Computed values

bare β-Ga2O3(010), surface Ga atom (bonded to 5 O; 1.7 Å below the adsorbate-free surface's top heavy atom) beside reacted HCl (split into Cl (on Ga) and H (on O)), coverage 0.73 per nm² by HSE06 ΔSCF on r2SCAN+rVV10 geometries (remark: its lab check passed, but had no case like this; the surface is metastable, as it has a lower form; its calibration, in a metal, may not carry over; other products may be lower) -> Ga 2p3/2 binding energy (referenced to the vacuum level of the adsorbate-free surface, calibrated to one measured line) 1123.30 eV
clean In0.5Ga0.5As(110) surface, surface Ga atom (bonded to 3 As, and to F of the adsorbate; 2.7 Å below the adsorbate-free surface's top heavy atom) beside reacted NF3 (split into F2N (on As) and F (on Ga and In)), coverage 0.69 per nm² by r2SCAN ΔSCF on r2SCAN+rVV10 geometries (remark: its lab check passed, but had no case like this; the alloy is an ordered stand-in; its calibration, in a metal, may not carry over; other products may be lower) -> Ga 2p3/2 binding energy (referenced to the vacuum level of the adsorbate-free surface, calibrated to one measured line) 1122.09 eV
clean GaN(10-10) surface, surface Ga atom (bonded to 3 N, and to Cl of the adsorbate; 0.1 Å below the adsorbate-free surface's top heavy atom) beside reacted AlCl3 (split into AlCl2 (on Ga and N) and Cl (on Ga)), coverage 1.01 per nm² by r2SCAN ΔSCF on r2SCAN+rVV10 geometries (remark: its lab check passed, but had no case like this; its calibration, in a metal, may not carry over; other products may be lower) -> Ga 2p3/2 binding energy (referenced to the vacuum level of the adsorbate-free surface, calibrated to one measured line) 1122.57 eV
OH-terminated α-cristobalite SiO2(101) bearing 4.9 single Si–OH groups per square nanometer, Ga atom (bonded to 3 I, and to O of the surface) of intact adsorbed GaI3, coverage 0.61 per nm² by HSE06 ΔSCF on r2SCAN+rVV10 geometries (remark: its lab check passed, but had no case like this; its calibration, in a metal, may not carry over) -> Ga 2p3/2 binding energy (referenced to the vacuum level of the adsorbate-free surface, calibrated to one measured line) 1124.27 eV
amorphous InGaZnO4 with 6.9 OH groups/nm², surface Ga atom (bonded to 4 O, and to Cl of the adsorbate; 2.3 Å below the adsorbate-free surface's top heavy atom) beside the adsorbed product of the step O-H* + O-ZrCl3* → (O)2ZrCl2* + HCl (earlier: ZrCl4 binds at O-H and loses Cl as HCl), coverage 0.86 per nm² by HSE06 ΔSCF on r2SCAN+rVV10 geometries (remark: its lab check passed, but had no case like this; one small patch, and a learned potential made the glass; the surface is metastable, as it has a lower form; its calibration, in a metal, may not carry over; the product may have lower forms) -> Ga 2p3/2 binding energy (referenced to the vacuum level of the adsorbate-free surface, calibrated to one measured line) 1122.25 eV
clean GaAs(110) surface, surface Ga atom (bonded to 3 As, and to F of the adsorbate; 0.3 Å below the adsorbate-free surface's top heavy atom) beside the adsorbed product of the step WF6 → WF5* + F*, coverage 0.74 per nm² by PBEsol ΔSCF on r2SCAN+rVV10 geometries (remark: its lab check passed, but had no case like this; its calibration, in a metal, may not carry over; the product may have lower forms; less sure, as electrons probably drifted into a level that the hole pulls down) -> Ga 2p3/2 binding energy (referenced to the vacuum level of the adsorbate-free surface, calibrated to one measured line) 1121.64 eV
fluorinated wurtzite ZnO(10-10), with 11.9 F per nm², Ga atom (in C2H6Ga; bonded to 2 C, and to F and O of the surface) of reacted GaMe3 (split into C2H6Ga (on F and O) and CH3 (on Zn)), coverage 0.75 per nm² by PBEsol ΔSCF on r2SCAN+rVV10 geometries (remark: its lab check passed, but had no case like this; the surface is metastable, as it has a lower form; its calibration, in a metal, may not carry over; other products may be lower) -> Ga 2p3/2 binding energy (referenced to the vacuum level of the adsorbate-free surface, calibrated to one measured line) 1123.31 eV
clean α-Al2O3(0001) slab, Ga atom (bonded to 3 Cl, and to 3 O of the surface) of intact adsorbed GaCl3, coverage 0.73 per nm² by HSE06 ΔSCF on r2SCAN+rVV10 geometries (remark: its lab check passed, but had no case like this; its calibration, in a metal, may not carry over) -> Ga 2p3/2 binding energy (referenced to the vacuum level of the adsorbate-free surface, calibrated to one measured line) 1124.19 eV